Computed values

We ran r²SCAN+rVV10 on Na3Ce2USe6 (C2/m) and found that its sizes of spin moments (with spin-orbit coupling, Ce) is 1.04 μB, its sizes of spin moments (with spin-orbit coupling, U) is 2.48 μB and its net spin moment (with spin-orbit coupling) is 4.87 μB per formula unit.
We ran r²SCAN+rVV10 on Na2MnSnSe4 (I-4) and found that its sizes of spin moments (with spin-orbit coupling, Mn) is 4.26 μB.
When ZrMn6Ge5Sb (#187) is calculated with r2SCAN meta-GGA, the sizes of spin moments (with spin-orbit coupling, Mn) is 2.59 μB.
We ran r2SCAN meta-GGA on Ti2RhPt (#12) and found that its sizes of spin moments (with spin-orbit coupling, Ti) is 0.47 μB.
We ran r²SCAN+rVV10 on Rb3AcU2Te6 (C2/m) and found that its sizes of spin moments (with spin-orbit coupling, U) is 2.68 μB and its net spin moment (with spin-orbit coupling) is 5.79 μB per formula unit.
We ran r2SCAN meta-GGA on Ac2Mn2S5 (C2/m) and found that its sizes of spin moments (with spin-orbit coupling, Mn) is 4.13 μB.
We ran r2SCAN meta-GGA on NaRa2IrO6 (#225) and found that its sizes of spin moments (with spin-orbit coupling, Ir) is 0.65 μB.
We ran r2SCAN meta-GGA on LiBa4Pu3O12 (#12) and found that its sizes of spin moments (with spin-orbit coupling, Pu) is 2.50 μB and its net spin moment (with spin-orbit coupling) is 2.85 μB per formula unit.
We ran r2SCAN meta-GGA on Y3FeSn3 (#12) and found that its sizes of spin moments (with spin-orbit coupling, Fe) is 2.76 μB.
When Ac2RuO6H (#14) is calculated with r2SCAN meta-GGA, the sizes of spin moments (with spin-orbit coupling, Ru) is 1.54 μB.
We ran r2SCAN meta-GGA on LaHfCo10 (Pmmm) and found that its sizes of spin moments (with spin-orbit coupling, La) is 0.26 μB, its sizes of spin moments (with spin-orbit coupling, Hf) is 0.33 μB and its net spin moment (with spin-orbit coupling) is 14.90 μB per formula unit.
When Gd2YTe4 (P2/m) is calculated with r²SCAN+rVV10, the sizes of spin moments (with spin-orbit coupling, Gd) is 7.06 μB.
We ran r2SCAN meta-GGA on Ra2YbTaO6 (Fm-3m) and found that its sizes of spin moments (with spin-orbit coupling, Yb) is 0.86 μB and its net spin moment (with spin-orbit coupling) is 0.91 μB per formula unit.
We ran r²SCAN+U on Ta2WO6 (P42/mnm) and found that its sizes of spin moments (with spin-orbit coupling, W) is 1.04 μB.
When Gd2Ir2Cu (#71) is calculated with r2SCAN meta-GGA, the sizes of spin moments (with spin-orbit coupling, Gd) is 7.04 μB and the net spin moment (with spin-orbit coupling) is 14.35 μB per formula unit.
When YbZr2F11 (#72) is calculated with r2SCAN meta-GGA, the sizes of spin moments (with spin-orbit coupling, Yb) is 0.90 μB and the net spin moment (with spin-orbit coupling) is 0.92 μB per formula unit.
When LiCa2HgF8 (#2) is calculated with r2SCAN meta-GGA, the sizes of spin moments (with spin-orbit coupling, Hg) is 0.32 μB and the net spin moment (with spin-orbit coupling) is 0.97 μB per formula unit.
We ran r2SCAN meta-GGA on CoNi2Pt (#8) and found that its sizes of spin moments (with spin-orbit coupling, Co) is 2.06 μB, its sizes of spin moments (with spin-orbit coupling, Ni) is 0.82 μB, its sizes of spin moments (with spin-orbit coupling, Pt) is 0.34 μB and its net spin moment (with spin-orbit coupling) is 3.73 μB per formula unit.
We ran r²SCAN+U on Li2NiSn(PO4)2 (P21/m) and found that its sizes of spin moments (with spin-orbit coupling, Ni) is 1.73 μB.
We ran r2SCAN meta-GGA on MgHf2Rh4Sn (#166) and found that its sizes of spin moments (with spin-orbit coupling, Rh) is 0.00 μB and its net spin moment (with spin-orbit coupling) is 0.00 μB per formula unit.
When LiUPuSe4 (Imma) is calculated with r²SCAN+rVV10, the sizes of spin moments (with spin-orbit coupling, U) is 1.95 μB, the sizes of spin moments (with spin-orbit coupling, Pu) is 4.57 μB and the net spin moment (with spin-orbit coupling) is 6.76 μB per formula unit.
We ran r²SCAN+U on BaMn2Am2O7 (#139) and found that its sizes of spin moments (with spin-orbit coupling, Mn) is 3.43 μB and its sizes of spin moments (with spin-orbit coupling, Am) is 5.22 μB.
When UNp2Pu3N6 (#12) is calculated with r2SCAN meta-GGA, the sizes of spin moments (with spin-orbit coupling, U) is 0.87 μB, the sizes of spin moments (with spin-orbit coupling, Np) is 2.60 μB and the sizes of spin moments (with spin-orbit coupling, Pu) is 4.17 μB.
When LiAc2RuO6 (#14) is calculated with r2SCAN meta-GGA, the sizes of spin moments (with spin-orbit coupling, Ru) is 1.54 μB.
We ran r2SCAN meta-GGA on Mn9Au31 (#83) and found that its sizes of spin moments (with spin-orbit coupling, Mn) is 4.31 μB.
When NaBiCu2F8 (#97) is calculated with r²SCAN+U, the sizes of spin moments (with spin-orbit coupling, Cu) is 0.79 μB.
We ran r²SCAN+rVV10 on Cs3Pa3US8 (R-3m) and found that its sizes of spin moments (with spin-orbit coupling, Pa) is 1.01 μB and its sizes of spin moments (with spin-orbit coupling, U) is 2.33 μB.
When MnSbS2 (#13) is calculated with r2SCAN meta-GGA, the sizes of spin moments (with spin-orbit coupling, Mn) is 3.57 μB.
We ran r²SCAN+rVV10 on Cs2PbUS4 (P2/m) and found that its sizes of spin moments (with spin-orbit coupling, U) is 1.80 μB.
When Rb2PaAt6 (#225) is calculated with r²SCAN+rVV10, the sizes of spin moments (with spin-orbit coupling, Pa) is 1.00 μB.
We ran r²SCAN+rVV10 on PuCBr (#12) and found that its sizes of spin moments (with spin-orbit coupling, Pu) is 3.99 μB.
When MnPt15Cu4 (#123) is calculated with r2SCAN meta-GGA, the sizes of spin moments (with spin-orbit coupling, Mn) is 4.04 μB.